Task: estimate the ωB97M-V//ωB97X-D3(BJ) result for the gas-phase ion-pair formation e⁻ + SiHEt2 → SiHEt⁻ + C2H5⁺ + e⁻ (remark: not checked against measurements).
Answer: thermochemical threshold at 0 K 9.76 eV